First-principles data

Compound, System, Functional, Remark, 2D density of Zr(film)···V(electrode) close contacts [per nm²], Shortest Zr(film)–V(electrode) distance [Å], ⟨d⟩ of Zr(film)–V(electrode) contacts [Å], 2D density of Hf(film)···V(electrode) close contacts [per nm²], Shortest Hf(film)–V(electrode) distance [Å], ⟨d⟩ of Hf(film)–V(electrode) contacts [Å]
slab of Pca2_1 Hf0.5Zr0.5O2(111) in contact on both sides with the N face of short-circuited VN(111) electrodes, "6 cation planes thick, ordered alloy, rock-salt VN strained to fit the film, abrupt single-domain model, polarization counted from cubic fluorite, at the interface that the polarization points toward", r2SCAN+rVV10, not checked against measurements; the electrode is strained by up to 6.9%; an electrode reconstructed, 6.6, 2.97, 3.10, 8.8, 3.22, 3.44